Simulation summary

Hf2MgZr in P4mm
functional: r2SCAN-L
density of states within about 0.2 eV of the Fermi level: 0.954 states/eV per atom
mean Fermi velocity: 2.731 10⁵ m/s

Al2CoCu in Pmc21
functional: r2SCAN+rVV10
density of states within about 0.2 eV of the Fermi level: 0.392 states/eV per atom